Computed values

| Crystal | Space group | Case | experiment | Method | Remark | Result |
|---|---|---|---|---|---|---|
| Mg2CuInSe4 | I-42m | - | - | GGA-PBEsol | - | Debye characteristic temperature from elastic data 227.5 K |
| rhombohedral TaYC2 | R-3m | - | - | r2SCAN+SOC | - | theoretical band gap Eg 0.00 eV |
| rock-salt indium(III) nitride | Fm-3m | - | InN (wurtzite, P63mc): band gap = 0.7 eV (298 K, approximate) | WC | - | theoretical band gap Eg 0.00 eV |
| trigonal H2P2ZrO6 | P-3 | - | - | HISS | - | theoretical band gap Eg 7.22 eV |
| CrFeB2 | Amm2 | - | - | GGA-PBEsol | - | lowest Γ-point phonon frequency excluding acoustic modes (imaginary reported as negative) 259.6 1/cm |
| monoclinic LuY3Ba4O10 | Cm | - | - | GGA-PBEsol | without LO-TO splitting | top zone-centre optical mode 643 1/cm |
| CrB-type nickel monoboride | - | - | - | HSE03 | - | DOS near EF (about ±0.2 eV) 0.206 states/eV per atom; average vF 6.218 10⁵ m/s |
| trigonal W3Ru2CN4 | P3m1 | - | - | WC | doubtful: it includes the strain energy of another functional's geometry | formation energy from the elements 0.01 eV/atom |
| SbSeCl | P21/m | - | - | SevenNet-0+D3(BJ) (machine-learned potential) | - | formation energy from the elements -0.62 eV/atom |
| 6H-zinc(II) sulfide | - | under an applied pressure of 1.5 GPa | ZnS (cubic, F-43m) at ambient pressure: refractive index = 2.36 (polycrystal, at 600 nm, CVD, hot isostatically pressed, multispectral grade); ZnS (wurtzite, P63mc) at ambient pressure: size of the birefringence = 0.004 (single crystal, at 1400 nm); ZnS (zincblende, F-43m) at ambient pressure: electronic permittivity = 5.14 | r²SCAN | - | lowest Γ-point phonon frequency excluding acoustic modes (imaginary reported as negative) 42.69 1/cm; average electronic part of the relative permittivity 5.424; long-wavelength index of refraction (isotropic average) 2.329; Δn (ne − no) 0.009 |
| trigonal HgCdBeSe3 | P3m1 | - | - | PET-OMat-S (machine-learned potential) | - | volume 25.8 Å3/atom |
| tetragonal ordered MnRu2Al1.5In1.5 | I4/mmm | - | - | HISS | - | theoretical band gap Eg 0.00 eV |
| VSnS3Se | Pm | - | - | HSE06+D3(BJ) | - | formation energy from the elements -0.73 eV/atom |
| triclinic Sn2LiBr5 | P-1 | with the lattice vectors of LiSn2Cl5 | - | GGA-PBEsol | - | lowest Γ-point phonon frequency excluding acoustic modes (imaginary reported as negative) 35.12 1/cm |
| orthorhombic Ga2SiO5 | Pnnm | - | - | HISS | - | theoretical band gap Eg 6.51 eV |
| tetragonal AlIn2NSb2 | I-4m2 | - | - | WC | doubtful: it includes the strain energy of another functional's geometry | formation energy from the elements 0.16 eV/atom |
| Mg2ZnO3 | I4/mmm | - | - | G0W0+BSE | - | 589 nm refractive index with excitonic contributions included 1.863 |
| orthorhombic MgAuCsTe2 | Cmme | (010) biaxial strain, ε∥ = +3%, ε⊥ = 0 | - | GGA-PBEsol | without LO-TO splitting | top zone-centre optical mode 270 1/cm |
| rhombohedral ordered In0.625Ga0.375As | R3m | - | - | BEEF-vdW | doubtful: it includes the strain energy of another functional's geometry | formation energy from the elements -0.23 eV/atom |
| tetragonal MnTa3 | P4/mmm | - | - | r²SCAN | - | bulk elastic modulus 216 GPa |
| In2AlGaS2Se2 | Pm | - | - | r2SCAN+D3(BJ) | - | formation energy from the elements -0.75 eV/atom |
| tetragonal ordered Hf0.25Ti0.75Zn | I4/mmm | - | - | PBEsol+SOC | - | DOS near EF (about ±0.2 eV) 0.955 states/eV per atom |
| tetragonal Ag5LiSb2O8 | P-4 | - | - | GGA-PBEsol | - | DOS near EF (about ±0.4 eV) 0.315 states/eV per atom; ω_max(Γ) of the simulation cell 646.7 1/cm |
| trigonal MoHfSi2C4 | P3m1 | - | - | r2SCAN+SOC | - | formation energy from the elements -0.02 eV/atom |